Calculated properties

When LaF₃ (space group No. 62) is calculated with r²SCAN, the net moment is 0.0 μB per atom.